Computed values

## ordered IrSbTe0.25S0.75 (space group R3, #146), using the Ir4Bi4TeS3 cell parameters
MS-B86bl results
threshold energy for strong absorption (10 per micrometer): 1.652 eV
R(589 nm): 51.08 %
RI at 589 nm: 5.417
k at 589 nm: 1.766
RI at 193 nm: 1.581
k at 193 nm: 2.467